{"formula": "AsTa3", "sg": "C2/c", "xc": "r2SCAN", "mean net atomic charge of Ta from Bader analysis [e]": 0.53, "mean net atomic charge of As from Bader analysis [e]": -1.58}
{"formula": "SrCuNb2O6F", "sg": "I-4m2", "xc": "r2SCAN", "incompressibility [GPa]": 101}